Calculated properties

BEEF-vdW run on B2 VRu (Pm-3m) finished: density of states within about 0.4 eV of the Fermi energy = 1.767 states/eV per atom
DFT-r2SCAN run on tetragonal CaRuNiGa2 (I-4m2) finished: formation energy from the elements = -0.4 eV per atom
BLYP+D3(BJ) run on hexagonal CuF3 (P6322) finished: softest optical mode frequency at q = 0 (negative if unstable) = 145.7 1/cm
LAK run on CaGaAlS4 (P4/nbm) (remark: doubtful: it includes the strain energy of another functional's geometry) finished: formation energy from the elements = -1.5 eV per atom
DFT-HSE06 run on Pt9Al2Ga (P-3m1) finished: formation energy from the elements = -0.8 eV per atom
DD-r²SCANH run on monoclinic ScIn2AlO6 (C2/m) finished: theoretical minimum direct band gap = 3.940 eV
optPBE-vdW run on tetragonal InSn (P4/mmm), -2% [100] uniaxial strain (remark: doubtful: the k-mesh, or the interpolation on it, may be too coarse) finished: mean atomic volume = 28 Å³/atom
DFT-PBEsol run on tetragonal Rh2AgCu3 (P4/mmm) finished: mean atomic volume = 13 Å³/atom
G0W0+BSE run on tetragonal CsRbLi2Te2 (P4mm) finished: n_BSE(589 nm) = 2.240
DFT-r2SCAN run on cubic ScRu3C (Pm-3m) finished: electron-phonon resistivity at 300 K = 13 μΩ-cm
DFT-HSE06 run on rhombohedral NaRuPb2O6 (R3) (remark: doubtful: it relaxed to a cell whose proportions differ from the given one's by over 8%) finished: formation energy from the elements = -1.0 eV per atom
DFT-HSE06 run on orthorhombic LaTaO4, (100) biaxial strain, ε = -3% finished: maximum first-shell La–neighbour separation r_max = 2.853 Å, (100) out-of-plane strain = 1.514 %
vdW-DF run on cubic Mg3Sr (Fm-3m) finished: density of states within about 0.2 eV of the Fermi energy = 0.679 states/eV per atom, average Fermi velocity = 5.491 10⁵ m/s
r²SCAN+D3(BJ)-ATM+SOC run on tetragonal Pt4Pd3In (I4/mmm) finished: formation energy from the elements = -0.2 eV per atom
PET-OMat-S (machine-learned potential) run on monoclinic In2GaPSb2 (Cm) finished: mean atomic volume = 31 Å³/atom
rVV10 run on rhombohedral MgTl2Te4 (R-3m) finished: density of states within about 0.2 eV of the Fermi energy = 0.242 states/eV per atom, Hill shear modulus = 9.12 GPa, isotropic Young's modulus in the Voigt–Reuss–Hill (VRH) scheme = 24.57 GPa, second-order elastic constant C11 = 40.14 GPa, second-order elastic constant C12 = 23.34 GPa, second-order elastic constant C13 = 15.35 GPa
DFT-r2SCAN run on cubic CuSn2 (Fm-3m) (remark: without LO-TO splitting) finished: highest-frequency Γ mode without LO–TO splitting = 128 1/cm
DFT-PBEsol run on CaIr2SiGe (I4mm) finished: mean atomic volume = 17 Å³/atom
DFT-PBEsol run on rhombohedral K3TaSeTe3 (R3m), +0.8% [1-100] uniaxial strain finished: softest optical mode frequency at q = 0 (negative if unstable) = 45.37 1/cm
optPBE-vdW run on rhombohedral Ba2NiCu (R3m) finished: formation energy from the elements = -0.1 eV per atom
DFT-PBEsol run on rhombohedral CdPb2Zn2Se5 (R3m) finished: CBM effective mass = 0.58 m₀
r²SCAN+D3(BJ) run on triclinic Bi3AsO4F4 (P1) finished: crystal density = 6.909 g cm⁻³, mean NN distance = 2.021 Å, unit-cell edge length b = 6.303 Å, c-axis length = 6.411 Å, average Bi-site bond length (3 nearest neighbors) = 2.161 Å
DFT-PBEsol run on NaGeSb (P63mc) finished: Hill shear modulus = 17.19 GPa, isotropic Young's modulus in the Voigt–Reuss–Hill (VRH) scheme = 43.24 GPa, second-order elastic constant C11 = 68.42 GPa, second-order elastic constant C12 = 18.53 GPa, second-order elastic constant C13 = 17.29 GPa, second-order elastic constant C33 = 36.34 GPa
GW (G₀W₀@HSE06) run on CuAgCdSiS2Te2 (C2) finished: theoretical minimum direct band gap = 1.342 eV